Computed values

Compound	Case	Functional	Remark	Removal energy (at the easiest site found, with any ligands taken from the surface) [eV]
rearranged form of bare C54-TiSi2(001), after adsorbing 5.1 F per nm²	removal of one surface atom as TiF(g), 1.57 nm² cell	r2SCAN+rVV10	not checked against measurements; a rebuilt layer, which a real surface needn't reach; an upper bound	5.75
clean Au(100) surface after uptake of 3.0 I atoms/nm²	removal of one surface atom as Au(g), 1.34 nm² surface cell	RPBE//r2SCAN+rVV10	not checked against measurements; an upper bound	2.34
H-terminated Ge(110) (one H per top Ge) with 0.7 O per nm² adsorbed	removal of one surface atom as Ge(g), 1.36 nm² surface cell	rev-vdW-DF2//r2SCAN+rVV10	not checked against measurements; an upper bound	5.64
I-for-H exchanged 4H-SiC(0001) (1.0 per nm²) starting from one H on every top Si	removal of one surface atom as SiI(g), 0.98 nm² surface cell	RPBE//r2SCAN+rVV10	not checked against measurements; an upper bound; on the hexagonally stacked one of this polytype's two terraces	7.91